Eu2Sn2O7 (space group Fd-3m), neutral O vacancy (next to 4 Eu), 44-atom cell, from the pure elements; SevenNet-l3i5 (machine-learned potential); ΔE_f: 2.50 eV
Sr3In7Ga4 (space group P-1), neutral Sr-on-In antisite (5-fold site), 28-atom cell, from the pure elements; r2SCAN+rVV10 (remark: doubtful: a reported test of magnetic order or of stability may not show what is said of it); ΔE_f: 0.33 eV
Zr4CuC2 (space group Cmcm), neutral Cu-on-Zr antisite (next to 3 C), 28-atom cell, from the pure elements; PET-OMat-S (machine-learned potential); ΔE_f: 2.60 eV
Ge4Bi3InTe10 (space group Pm), neutral missing Bi atom (site 3 of 3), 36-atom simulation cell, with respect to the elemental phases; rMS-RPBEl (remark: doubtful: it includes the strain energy of another functional's geometry); ΔE_f: 0.61 eV
Zr3Au2In (space group P4/mmm), neutral missing Zr atom (next to 4 Au, 4 In and 4 Zr), 24-atom simulation cell, with respect to the elemental phases; r2SCAN+SOC (remark: doubtful: it includes the strain energy of another functional's geometry); ΔE_f: 1.98 eV
Mg3Y2Si3N8 (space group Pm), neutral interstitial H atom, 32-atom simulation cell, with respect to the elemental phases; r2SCAN+rVV10 (remark: doubtful: it includes the strain energy of another functional's geometry); ΔE_f: 0.66 eV
HfTiSi4 (space group Pmma), neutral H interstitial, 48-atom cell, from the pure elements; DFT-r2SCAN; ΔE_f: 1.14 eV
cobalt(III) chloride, neutral missing Co atom in a sheet, 32-atom cell, Cl-rich growth conditions; SevenNet-0 (machine-learned potential); ΔE_f: 0.90 eV
In2Ga2P3As (space group Fmm2), neutral missing As atom, 32-atom simulation cell, with respect to the elemental phases; DFT-HSE06 (remark: doubtful: it includes the strain energy of another functional's geometry); ΔE_f: 2.99 eV
Zr5Si3N (space group P-31m), neutral missing Zr atom (17-fold site), 54-atom simulation cell, with respect to the elemental phases; DFT (LDA) (remark: doubtful: it includes the strain energy of another functional's geometry); ΔE_f: 4.92 eV
ZnInGeN3 (space group P2_1), neutral Zn-on-Ge antisite, 36-atom simulation cell, with respect to the elemental phases; DFT-PBEsol (remark: doubtful); ΔE_f: 3.55 eV
ZrPtPdIn (space group F-43m), neutral missing Pd atom, 32-atom simulation cell, with respect to the elemental phases; DFT-PBEsol; ΔE_f: 1.01 eV
In4Al3P6As (space group P1), neutral As-on-P antisite (site 3 of 6), 28-atom simulation cell, with respect to the elemental phases; DFT-PBEsol (remark: doubtful: it relaxed to a cell whose proportions differ from the given one's by over 8%); ΔE_f: 0.19 eV
NiAg8In5 (space group Pm), neutral Ni-on-Ag antisite (site 7 of 8), 28-atom cell, from the pure elements; BEEF-vdW (remark: doubtful: it includes the strain energy of another functional's geometry); ΔE_f: -0.02 eV
KHfO3 (space group C2/m), neutral O vacancy (3-fold site), 40-atom cell, from the pure elements; r2SCAN+D3(BJ); ΔE_f: 7.04 eV
YbPt2B (space group P6_222), neutral missing B atom, 36-atom simulation cell, with respect to the elemental phases; DFT-HSE06 (remark: doubtful: it includes the strain energy of another functional's geometry); ΔE_f: 1.78 eV
sodium calcium pyrophosphate (space group P-1), neutral missing Na atom (6-fold site), 48-atom simulation cell, with respect to the elemental phases; DFT-r2SCAN (remark: doubtful: it includes the strain energy of another functional's geometry); ΔE_f: 5.47 eV
SiGe (space group R3m), neutral missing Si atom (site 2 of 8), 48-atom cell, Si-rich growth conditions; DFT-r2SCAN (remark: doubtful); ΔE_f: 3.16 eV
SrMg8Zn4 (space group I4/mmm), neutral interstitial N atom, 52-atom simulation cell, with respect to the elemental phases; vdW-DF-cx (remark: doubtful: it includes the strain energy of another functional's geometry); ΔE_f: -1.91 eV
Al6N2P3As (space group Cm), neutral missing P atom (site 2 of 3), 36-atom simulation cell, with respect to the elemental phases; optPBE-vdW (remark: doubtful: it includes the strain energy of another functional's geometry); ΔE_f: 2.91 eV
GeSiC (space group P1), neutral interstitial H atom, 48-atom simulation cell, with respect to the elemental phases; DFT-r2SCAN; ΔE_f: 0.28 eV
Ge3PO4F3 (space group P1), neutral missing O atom (site 2 of 4), 33-atom simulation cell, with respect to the elemental phases; WC (remark: doubtful: it includes the strain energy of another functional's geometry); ΔE_f: 3.77 eV
Hf2FeSi2 (space group C2/m), neutral missing Hf atom (10-fold site), 30-atom simulation cell, with respect to the elemental phases; DFT-PBEsol; ΔE_f: 4.15 eV
In5Ga2As2Sb5 (space group R3m), neutral In vacancy (site 4 of 5), 42-atom cell, from the pure elements; DFT-r2SCAN; ΔE_f: 2.51 eV